{"compound": "SnBi", "space_group": "Fmmm", "method": "r²SCAN+rVV10", "tin 5s density of states at the Fermi energy per eV per tin atom": 0.086, "tin 5p density of states at the Fermi energy per eV per tin atom": 0.35, "bismuth 6s density of states at the Fermi energy per eV per bismuth atom": 0.042, "bismuth 6p density of states at the Fermi energy per eV per bismuth atom": 0.42}
{"compound": "Zr₃Ni₄Al₂", "space_group": "C2/m", "method": "DFT-r2SCAN", "zirconium 4d density of states at the Fermi energy per eV per zirconium atom": 1.03, "nickel 3d density of states at the Fermi energy per eV per nickel atom": 0.47, "aluminum 3p density of states at the Fermi energy per eV per aluminum atom": 0.43}
{"compound": "LiRhP", "space_group": "P4/nmm", "method": "DFT-r2SCAN", "rhodium 4d density of states at the Fermi energy per eV per rhodium atom": 1.08, "phosphorus 3p density of states at the Fermi energy per eV per phosphorus atom": 0.67}
{"compound": "La₃MgAg", "space_group": "Cmcm", "method": "DFT-r2SCAN", "lanthanum 5d density of states at the Fermi energy per eV per lanthanum atom": 1.21, "lanthanum 4f density of states at the Fermi energy per eV per lanthanum atom": 0.10, "silver 4d density of states at the Fermi energy per eV per silver atom": 0.094}
{"compound": "Zr₄Sn", "space_group": "Imma", "method": "DFT-r2SCAN", "zirconium 4d density of states at the Fermi energy per eV per zirconium atom": 0.96, "tin 5s density of states at the Fermi energy per eV per tin atom": 0.023, "tin 5p density of states at the Fermi energy per eV per tin atom": 0.22}
{"compound": "Sc₂GeSi", "space_group": "P2₁/m", "method": "DFT-r2SCAN", "scandium 3d density of states at the Fermi energy per eV per scandium atom": 0.71, "germanium 4s density of states at the Fermi energy per eV per germanium atom": 0.005, "germanium 4p density of states at the Fermi energy per eV per germanium atom": 0.16, "silicon 3p density of states at the Fermi energy per eV per silicon atom": 0.16}
{"compound": "Rh₄IrPt₃", "space_group": "C2/m", "method": "DFT-r2SCAN", "rhodium 4d density of states at the Fermi energy per eV per rhodium atom": 1.52, "iridium 5d density of states at the Fermi energy per eV per iridium atom": 1.33, "platinum 5d density of states at the Fermi energy per eV per platinum atom": 1.04}
{"compound": "AuSbS", "space_group": "P213", "method": "DFT-r2SCAN", "gold 5d density of states at the Fermi energy per eV per gold atom": 0.28, "antimony 5s density of states at the Fermi energy per eV per antimony atom": 0.039, "antimony 5p density of states at the Fermi energy per eV per antimony atom": 1.07, "sulfur 3p density of states at the Fermi energy per eV per sulfur atom": 0.25}